We ran VASP (RPBE) on Cu-covered Ru(0001) strained by −1% at a temperature of 145 °C and a pressure of 10 Pa and found that its lowest exchange energy with the second layer is 1.31 eV, its barrier of O + H is 1.02 eV and its log10 of the cleaning time in seconds is 1.90.

We ran r2SCAN+rVV10 on a (110) slab of F2 Rb1 Tl1 (space group P4/nmm) (remark: perhaps lowered by a distortion) and found that its surface energy is 0.37 J/m2.

We ran HSE06 on Be1 Hg1 O2 (space group P42/mmc) and found that its computed least direct gap is 2.01 eV.

When silicon containing 10^19.9 aluminum atoms per cm³, grown in a 10^−3.5 bar hydrogen atmosphere at 1200 °C and then heat-treated at 400 °C is calculated with our DFT code (r2SCAN), the log10 of the holes per cm³ is 19.90, the log10 of the solubility per cm³ is 19.92 and the supersaturation is -0.0101 eV.

When InSe: monolayer InSe with 2 O added and 1 Se removed, structure cabb81 is calculated with our DFT code (PBEsol), the energy from the start is -1.17 eV.

When LaPt3Zn2 (space group P6/mmm) is calculated with r2SCAN, the net moment is 0.00 μB/atom.

We ran r2SCAN on Eu2 O2 S1 (space group P-3m1) and found that its net moment is 2.40 μB/atom.

When Tl in Cu at 245 °C is calculated with PBEsol energies in the five-frequency model, the activation energy of the solute's diffusion is 1.77 eV.

When PbICl (space group P4/nmm) is calculated with HSE06, the computed least direct gap is 3.50 eV.

In the lab, Cd1 La2 Se4 (Th3P4 type, I-43d) shows a density of 6.5 g/cm³. We ran r2SCAN+rVV10 on Cd1 La2 Se4 (space group P2/c) and found that its density is 5.32 g/cm³ and its cohesive energy is 4.72 eV/atom.

When Si: the Si(001) surface with 2 Cl and 1 Si added, structure 09d2d5 is calculated with our DFT code (PBEsol), the energy from the start is -0.09 eV.

When Bi2 Ga1 Ni3 (space group R-3m) is calculated with r2SCAN, the volume is 16.9 Å³/atom.

When K2TiF6 (dipotassium hexafluorotitanate) (space group P63mc) is calculated with r2SCAN, the net moment is 0.00 μB/atom.

When matlockite-type strontium fluoride iodide is calculated with HSE06, the computed least direct gap is 5.46 eV.

We ran r2SCAN on MoSe2: monolayer MoSe2 with 3 H added and 2 Se removed, structure 9bc075 and found that its energy from the start is -0.13 eV.

We ran r2SCAN+rVV10 on O16 Pb1 Si4 Zr3 (space group C222) and found that its net moment is 0.00 μB/atom.

We ran BEEF-vdW, with faces that a learned potential relaxed and DFT didn't on ScZrCH (space group P3m1) (face: (0 0 1)) and found that its formation energy of a 5 nm particle, from slabs that a learned potential relaxed and DFT didn't is -0.403 eV per atom.

We ran r2SCAN+rVV10 on Ba2Bi2O5 (space group P21/c) and found that its volume is 18.3 Å³/atom.

When the Rh/Ru(0001) surface strained by −2% is calculated with RPBE with the computational hydrogen electrode, the overpotential of oxygen reduction is 1.13 V and the overpotential of hydrogen evolution is 0.16 V.

When Cu1 Nd1 O2 (space group R-3m) is calculated with r2SCAN, the depth of the self-trapped hole's level is 0.95 eV and the hole self-trapping energy is 0.34 eV.

When a (0001) slab of Sn3 Ti5 (space group P63/mcm) is calculated with r2SCAN, the adsorption energy of Cl by r2SCAN is -2.69 eV, the adsorption energy of OH by r2SCAN is -2.60 eV and the adsorption energy of Cl less that of OH by r2SCAN is -0.08 eV.

We ran VASP (PBE-D3) on cancrinite-type AlPO4 at 1.8 bar and 293 K (unary CF4 adsorption) and found that its barrier through the crystal is 0.175 RT and its log10 of the Henry constant in mmol/(g bar) is 1.07.

When a (0001) slab of Ba1 N3 Th2 (space group P-3m1) (another cut of the same face) is calculated with r2SCAN, the surface energy is 0.96 J/m2.

We ran r2SCAN on As2 Cs3 O6 Y1 (space group P-3m1) and found that its density is 4.89 g/cm³, its energy above competing phases is 0 meV/atom and its cohesive energy is 4.57 eV/atom.